compound  theory  remark  activation enthalpy ΔH‡ at 298 K for the singlet pathway from isolated reactants [kJ/mol]
reaction of Ta(CH₃O)₂(OH)₃ with H₂O to form Ta(CH₃O)(OH)₄ and CH₃OH in the gas phase  ωB97M-V//ωB97X-D3(BJ)  this method missed its lab check on activation energies; the saddle lies below the separated products  -11.5
reaction CpNi(NO)(g) + CH₃OH(g) → Ni(CH₃O)(NO)(g) + C5H6(g)  PBE0-D3(BJ)//ωB97X-D3(BJ)  the same calculation in ωB97M-V missed its lab check on activation energies; the saddle lies below the separated products; spin-contaminated  95.6